## HfPd3/GaN(000-1) metal-semiconductor junction
r²SCAN results
specific interfacial energy: 1.60 J m-2